Tl₂TiF₆ (No. 164) by MS2 (remark: doubtful: it includes the strain energy of another functional's geometry) -> energy of formation -2.6 eV per atom
rhombohedral Bi (R-3m), (11-20) surface, 6.9 Å film by PBE -> mean distance to the nearest neighbour 2.956 Å, distance between the film's outermost nuclei 4.296 Å, shortest distance between two atoms 2.866 Å
GaAl₅N₆, (10-10)-oriented slab, ~9 Å thick ({11-20} of the parent hexagonal lattice), outermost Al replaced by Sc by PBEsol -> mean distance to the nearest neighbour 1.921 Å, height between the outermost atoms 8.219 Å, distance from a replaced site to the nearest atom of the rest of the film 2.020 Å
NiAgIn(11-20) (No. 156), film 6.6 angstroms in thickness by r²SCAN -> surface energy 1.0 J/m²
Al6N5P (Cm), neutral Al vacancy (site 2 of 6), 36-atom cell by PBE -> net spin moment of the cell 0.999 μB, largest spin moment on one atom 0.396 μB
WMo₂ (No. 12) by PBEsol -> density of states within about 0.4 eV of the Fermi level 0.582 states/eV per atom
GaAlNP (P3m1), neutral Cu interstitial, 36-atom cell, from the pure elements by RPBE (remark: doubtful: it includes the strain energy of another functional's geometry) -> defect formation energy 2.3 eV
LaPt₅ (No. 191) by PBEsol -> density of states within about 0.4 eV of the Fermi level 0.661 states/eV per atom